Calculated properties

crystal  case  theory  remark  result
amorphous InGaZnO4 of low density (5.53 g/cm³)  O atom (bonded to 2 Ga and 1 Zn; 2.81 Å from the defect) at interstitial H (charge -1; as a hydroxyl; nearest metals Ga at 2.3 Å, Zn at 2.4 Å, Zn at 2.7 Å, Ga at 2.8 Å and In at 2.9 Å)  DFT-r2SCAN  such values missed their lab check; a learned potential made the glass; metals trap two of the electrons, and in HSE06 such forms are almost never as stable as charge +1  ¹⁷O quadrupolar coupling constant C_Q 5.27 MHz; quadrupole asymmetry parameter η 0.29
amorphous oxide with a metal composition of In:Ga:Zn = 10:1:1  O atom (bonded to 3 In and 1 Zn; 3.96 Å from the defect) at an O vacancy holding one H (charge +1; as H on metal; the missing O was bonded to 3 In; nearest metals In at 2.1 Å, In at 2.3 Å, In at 2.4 Å, In at 2.9 Å and Zn at 3.2 Å)  DFT-r2SCAN  such values missed their lab check; a learned potential made the glass  ¹⁷O quadrupolar coupling constant C_Q 2.52 MHz; quadrupole asymmetry parameter η 0.42
In-Zn-O in the amorphous phase (In:Zn at. ratio 1:3)  O atom (bonded to 1 In and 3 Zn; to 4 Zn without the defect; 2.57 Å from the defect) at an O vacancy (charge +2; the missing O was bonded to 1 In and 3 Zn; nearest metals Zn at 1.7 Å, In at 2.0 Å, Zn at 2.6 Å, Zn at 3.1 Å and Zn at 3.2 Å)  DFT-r2SCAN  such values missed their lab check; a learned potential made the glass; the sign means little, as η is near 1  ¹⁷O quadrupolar coupling constant C_Q 2.62 MHz; quadrupole asymmetry parameter η 0.98
amorphous oxide with a metal composition of In:Ga:Zn = 1:1:4  O atom (bonded to 2 In and 2 Zn; 3.51 Å from the defect) at an O vacancy (charge +2; the missing O was bonded to 2 In and 2 Zn; nearest metals Zn at 2.4 Å, In at 2.4 Å, In at 2.4 Å, Zn at 2.9 Å and Zn at 3.4 Å)  LAK on r2SCAN geometries  such values missed their lab check; a learned potential made the glass  ¹⁷O quadrupolar coupling constant C_Q 2.14 MHz
amorphous oxide with a metal composition of In:Ga:Zn = 2:1:1  O atom (bonded to 2 In and 1 Ga; to 3 In and 1 Ga without the defect; 3.88 Å from the defect) at an O vacancy (charge +2; the missing O was bonded to 2 In and 1 Ga; nearest metals In at 2.3 Å, Ga at 2.4 Å, In at 2.4 Å, In at 2.7 Å and Ga at 3.5 Å)  DFT-r2SCAN  such values missed their lab check; a learned potential made the glass; includes a lasting rearrangement of the glass; the sign means little, as η is near 1  ¹⁷O quadrupolar coupling constant C_Q 4.94 MHz; quadrupole asymmetry parameter η 0.97